According to r2SCAN, ZrNi2B2 [I4/mmm] has a density of states at the Fermi level of 0.55 per eV per atom.
According to r2SCAN, orthorhombic Ag2Te [P2_12_12_1, #19] has a density of states at the Fermi level of 0.013 per eV per atom.
At the r2SCAN+rVV10 level, monoclinic Co5La12S [C2/m, #12] shows a density of states at the Fermi level of 0.73 per eV per atom.
At the r2SCAN level, YTh2B6C3 [P6/mmm] shows a density of states at the Fermi level of 0.23 per eV per atom.
According to r2SCAN, tetragonal RuTiHf2 [P4/mmm, #123] has a density of states at the Fermi level of 0.94 per eV per atom.
According to r2SCAN, La3Cu2Ag2 [C2/m] has a density of states at the Fermi level of 0.65 per eV per atom.
At the r2SCAN level, orthorhombic PdPu [Pnma, #62] shows a density of states at the Fermi level of 1.19 per eV per atom.
According to r2SCAN+rVV10, orthorhombic Al4AgTe7 [Pmn2_1, #31] has a density of states at the Fermi level of 0.087 per eV per atom.